Simulation summary

With DFT-r2SCAN, we obtain for Ca<sub>2</sub>VO<sub>3</sub>(AsO<sub>4</sub>) in Cm an average volume per atom of 14.6 A^3/atom.
Calculations on n-type carriers in double perovskite Cs<sub>2</sub>NaYCl<sub>6</sub> with r2SCAN + SOC yield a maximum PF/τ at room temperature of 17 ×10¹⁰ W/(m K² s), a maximum PF/τ at 600 K of 30 ×10¹⁰ W/(m K² s) and a maximum PF/τ at 900 K of 33 ×10¹⁰ W/(m K² s).
Calculations on Pt2Al3 in P-3m1 with DFT-r2SCAN yield a critical temperature T<sub>c</sub> (Coulomb pseudopotential μ* = 0.10) of 0.00 K and a critical temperature T<sub>c</sub> (Coulomb pseudopotential μ* = 0.16) of 0.00 K.
Calculations on delafossite AgFeO2 in R-3m with r2SCAN+U yield an rms displacement of Ag along c at 298 K of 0.072 Å, an rms displacement of Ag perpendicular to c at 298 K of 0.106 Å, an rms displacement of Fe along c at 298 K of 0.085 Å, an rms displacement of Fe perpendicular to c at 298 K of 0.068 Å, an rms displacement of O along c at 298 K of 0.076 Å and an rms displacement of O perpendicular to c at 298 K of 0.079 Å.
With HSE06 + SOC, we obtain for hole carriers in wurtzite BeS a maximum PF/τ at room temperature with a Seebeck coefficient of at least 100 μV/K in magnitude of 7.5 ×10¹⁰ W/(m K² s) and a maximum PF/τ at 600 K with a Seebeck coefficient of at least 100 μV/K in magnitude of 27 ×10¹⁰ W/(m K² s).
Calculations on Ba2YInTe5 in Cmc21 with r2SCAN and r2SCAN+rVV10 yield a max. EO coefficient r<sub>ij</sub> of 5.42 pm/V, a maximum n³r of 120 pm/V and a max. EO figure of merit n³r/ε<sub>r</sub> (ε<sub>r</sub> parallel to the field) of 8.34 pm/V.
With DFT-HSE06, we obtain for KGaH2 in Cmcm an electronic dielectric constant of 4.92, an index of refraction of 2.22, a birefringence of 1.016, a reflectance in the transparent region below the gap of 0.143 and a high-frequency polarizability α<sub>∞</sub> of 9.73 Å³ per formula unit.
With HSE06 + SOC, we obtain for electrons in BaMgAsF in P4/nmm a Seebeck coefficient α for a doping density of 1e+18/cm³ at 600 K of -493 μV/K, a Seebeck coefficient α for a doping density of 1e+19/cm³ at 600 K of -298 μV/K and a Seebeck coefficient α for a doping density of 1e+20/cm³ at 600 K of -129 μV/K.
Calculations on SrAl<sub>2</sub>Se<sub>2</sub>S<sub>2</sub> in Cccm (at 600 K) with r2SCAN+rVV10 yield a κ<sub>lat</sub> (a axis) of 2.2 W/m-K, a lattice thermal conductivity along the b axis of 1.1 W/m-K and a lattice thermal conductivity along the c axis of 0.98 W/m-K.
With r2SCAN+rVV10, we obtain for the zinc manganese indium sulfide ZnMnIn<sub>4</sub>S<sub>8</sub> in Cm (remark: without LO-TO splitting) a maximum zone-center phonon frequency (no LO-TO splitting) of 390 cm-1.
With r2SCAN+rVV10, we obtain for GeTe<sub>2</sub> in I-42d a mean linear expansion coefficient α at 1000 K of 9.9 ×10⁻⁶ K⁻¹ and a mean linear expansion coefficient α at 1300 K of 9.9 ×10⁻⁶ K⁻¹.
With DFT-r2SCAN, we obtain for AgMg3(CO3)4 in C2 (remark: without LO-TO splitting) a maximum zone-center phonon frequency (no LO-TO splitting) of 1547 cm-1.